First-principles data

| Compound | Space group | Functional | Result |
|---|---|---|---|
| orthorhombic Li2GeSe3 | No. 59 | r2SCAN meta-GGA | mass density 3.52 g/cm3; energy relative to competing phases 74 meV/atom; cohesive energy (E_coh) 3.27 eV per atom |
| HfZr3Tl2C2 | P3m1 | r2SCAN meta-GGA | E_form -0.7 eV per atom |